Simulation summary

## C$_4$H$_4$O$_6$Pb (space group P2$_1$2$_1$2$_1$, #19)
r²SCAN+rVV10 results
m$_e$* along a: 1.4 m_e
electron m* (∥ b): 1.7 m_e
conduction-band effective mass along c: 4.8 m_e

## ScSrRbF$_6$ (space group Imma, #74)
r2SCAN results
m$_e$* along a: 1.7 m_e
conduction-band effective mass along c: 2.9 m_e
electron m* (∥ b): 3.9 m_e

## LaAu$_3$(CN)$_6$·3H$_2$O (space group P6$_3$/mcm, #193)
r²SCAN+rVV10 results
electron mass m* in the basal (ab) plane: 0.19 m_e
conduction-band effective mass along c: 12 m_e

## WO$_3$ (space group Cmcm, #63)
r2SCAN results
conduction-band effective mass along c: 0.25 m_e
m$_e$* along a: 0.82 m_e
electron m* (∥ b): 0.83 m_e
expt.: WO3 (P21/c): electron mass = 0.9 m_e (298 K, approximate value)

## Mg$_4$SiS$_6$ (space group Cc, #9)
r2SCAN results
effective electron mass along c*: 0.39 m_e
m$_e$* along a: 0.40 m_e
electron m* (∥ b): 0.45 m_e

## Ba2HCl2F (space group P4/nmm)
r2SCAN results
electron mass m* in the basal (ab) plane: 0.49 m_e
conduction-band effective mass along c: 2.4 m_e

## perovskite MnLuO$_3$
r²SCAN+U results
electron m* (∥ b): 0.82 m_e
conduction-band effective mass along c: 2.2 m_e
m$_e$* along a: 3.6 m_e

## K2CrF5 (space group C2/c)
r²SCAN+U results
conduction-band effective mass along c: 1.0 m_e

## OsRbCl$_2$F$_6$ (space group Pmmn, #59)
r²SCAN+rVV10 results
electron m* (∥ b): 3.5 m_e
m$_e$* along a: 3.8 m_e

## Sr2CrSnO6 (space group P4/mmm)
r²SCAN+U results
electron mass m* in the basal (ab) plane: 15 m_e

## wurtz-kesterite SnZnLi$_2$Se$_4$
r2SCAN results
electron effective mass at 4° from the normal to the ab plane: 0.32 m_e
effective electron mass at 4° to the a direction: 0.33 m_e
electron m* (∥ b): 0.48 m_e

## Al$_2$ZrB$_{28}$ (space group P1, #1)
r2SCAN results
m$_e$* (11° from [10$\bar{1}$]): 0.56 m_e
m$_e$* (21° from [101]): 1.6 m_e
electron effective mass m$_e$* (13° off the b-axis): 1.6 m_e

## tetragonal sodium cobalt diphosphate
r²SCAN+U results
electron mass m* in the basal (ab) plane: 18 m_e

## PbRa$_3$Se$_4$ (space group Cmmm, #65)
r²SCAN+rVV10 results
conduction-band effective mass along c: 0.19 m_e
m$_e$* along a: 0.38 m_e
electron m* (∥ b): 2.1 m_e

## YCe$_2$K$_3$O$_6$ (space group C2/m, #12)
r²SCAN+U results
electron effective mass at 10° from the normal to the ab plane: 0.70 m_e
electron m* (∥ b): 0.90 m_e
effective electron mass at 10° to the a direction: 0.91 m_e

## C$_{18}$H$_{16}$CdN$_{14}$O$_2$ (space group P$\bar{1}$, #2)
r²SCAN+rVV10 results
m$_e$* (9° from [011]): 1.9 m_e
effective electron mass at 12° to the a direction: 18 m_e
m$_e$* (19° from [01$\bar{1}$]): 36 m_e

## URbS$_4$ (space group C2/c, #15)
r²SCAN+rVV10 results
electron effective mass at 2° from the normal to the ab plane: 6.3 m_e
effective electron mass at 2° to the a direction: 17 m_e

## BeCs$_2$GeSe$_4$ (space group Fddd, #70)
r²SCAN+rVV10 results
m$_e$* along a: 0.56 m_e
electron m* (∥ b): 1.4 m_e
conduction-band effective mass along c: 20 m_e

## AcPm$_2$Na$_3$Se$_6$ (space group C2/m, #12)
r²SCAN+rVV10 results
electron m* (∥ b): 0.45 m_e
m$_e$* (6° from a*): 0.50 m_e
m$_e$* (6° from [001]): 0.64 m_e

## C$_{12}$H$_{12}$CoN$_2$O$_6$V$_2$ (space group P$\bar{1}$, #2)
r²SCAN+rVV10 results
m$_e$* (2° from [1$\bar{1}$0]): 10 m_e
m$_e$* (3° from [110]): 17 m_e

## orthorhombic Sb$_2$Se$_3$ (space group Pnma, #62)
r²SCAN+rVV10 results
electron m* (∥ b): 0.16 m_e
conduction-band effective mass along c: 0.91 m_e
m$_e$* along a: 6.4 m_e
expt.: electron mass = 2.2 m_e

## Dy$_2$PmK$_3$Se$_6$ (space group C2/m, #12)
r²SCAN+rVV10 results
electron m* (∥ b): 0.46 m_e
m$_e$* along a: 0.46 m_e
effective electron mass along c*: 0.72 m_e

## GaBa$_2$AsTe$_5$ (space group Cmc2$_1$, #36)
r²SCAN+rVV10 results
m$_e$* along a: 0.14 m_e
conduction-band effective mass along c: 0.31 m_e
electron m* (∥ b): 0.67 m_e

## PbSrTeO$_6$ (space group P$\bar{3}$1c, #163)
r2SCAN results
electron mass m* in the basal (ab) plane: 0.40 m_e
conduction-band effective mass along c: 0.67 m_e

## C$_2$H$_7$O$_8$PSr (space group P2$_1$/c, #14)
r²SCAN+rVV10 results
m$_e$* along a: 3.9 m_e
electron m* (∥ b): 15 m_e

## MnKCsCl$_4$ (space group P2$_1$/m, #11)
r²SCAN+U+rVV10 results
electron m* (∥ b): 0.66 m_e
m$_e$* (14° from [101]): 0.67 m_e
m$_e$* (12° from [10$\bar{1}$]): 0.88 m_e

## VCrCs$_2$S$_4$ (space group Fddd, #70)
r²SCAN+rVV10 results
electron m* (∥ b): 4.4 m_e
m$_e$* along a: 4.5 m_e
conduction-band effective mass along c: 6.9 m_e

## V$_2$MgO$_6$ (space group C2/c, #15)
r2SCAN results
conduction-band effective mass along c: 2.7 m_e
electron m* (∥ b): 10 m_e
electron effective mass m* parallel to the reciprocal axis a*: 30 m_e

## BiSbCl$_6$ (space group P1, #1)
r²SCAN+rVV10 results
effective electron mass at 4° to the a direction: 0.17 m_e
m$_e$* (10° from [01$\bar{1}$]): 2.0 m_e
m$_e$* (25° from [111]): 7.2 m_e

## GaYPbCl$_6$ (space group P4$_2$nm, #102)
r²SCAN+rVV10 results
electron mass m* in the basal (ab) plane: 0.74 m_e
conduction-band effective mass along c: 4.4 m_e

## KFrAt$_2$ (space group R$\bar{3}$m, #166)
r²SCAN+rVV10 results
electron mass m* in the basal (ab) plane: 0.28 m_e
conduction-band effective mass along c: 0.27 m_e

## 3R-NbS$_2$
r²SCAN+rVV10 results
electron mass m* in the basal (ab) plane: 1.7 m_e
conduction-band effective mass along c: 9.0 m_e